With GGA-PBEsol, we obtain for Ga2AlP3 (F222) an electronic density of states near the Fermi level (within about 0.4 eV) of 0.317 states/eV per atom. Calculations on an Al dopant on a Cd site in Na6CdGe2 (C2/m) (1 in 4) with r²SCAN yield an electronic density of states near the Fermi level (within about 0.4 eV) of 0.191 states/eV per atom. With GGA-PBEsol, we obtain for ordered Zr0.5Ti2.5Sn (Pmm2) a volume of 18.2 A^3/atom. With HSE, we obtain for Ti4GaC2As (P-6m2) (remark: doubtful: it includes the strain energy of another functional's geometry) a formation energy of -0.96 eV atom⁻¹. With GGA-PBEsol, we obtain for Sr4Ir2O9 (P-3m1) a volume of 14.4 A^3/atom. With r²SCAN, we obtain for the (110) surface of Sc5IrIn4 (P4/mmm) (6.7 Å film) (remark: doubtful: a missing or small moment may come from starting with too little spin, or none) a largest on-site spin moment of 0.205 μB. With WC, we obtain for SrMgO2 (P3_121) an electron effective mass of 0.37 m0. Calculations on the (100) facet of Mg2LaInSi (I4mm) (4.4 Å film) with AM05 yield a computed band-gap energy of 0.00 eV. Calculations on Hg substituting for In in AuAg2In (P4/mmm) (1 in 8) with GGA-PBEsol yield an electronic density of states near the Fermi level (within about 0.4 eV) of 0.309 states/eV per atom. With HISS, we obtain for FePdSb4 (P21/c) an electronic density of states near the Fermi level (within about 0.4 eV) of 0.254 states/eV per atom. Calculations on the (110) facet of Mg4AgIn5 (P4/mmm) (9.1 Å film) with HSE03 (remark: doubtful: it includes the strain energy of another functional's geometry) yield a surface energy σ of 0.62 J/m2. Calculations on a Sb dopant on a Si site in A15 trimolybdenum silicide (Pm-3n) (1 in 8) with DFT-LDA yield an electronic density of states near the Fermi level (within about 0.4 eV) of 0.506 states/eV per atom.